Simulation summary

| Compound | Space group | Case | Method | Formation energy [eV] |
|---|---|---|---|---|
| ThGeSe | I4/mmm | neutral Se vacancy defect (Vac_{Se}), 30-site supercell, all Δμ = 0 relative to the elemental phases | GGA-PBEsol | 4.07 |
| Mo3WS8 | P-6m2 | neutral W-on-Mo antisite (W_{Mo}) (site 2 of 2), 48-site supercell, all Δμ = 0 relative to the elemental phases | PBE+D3(BJ) | 0.16 |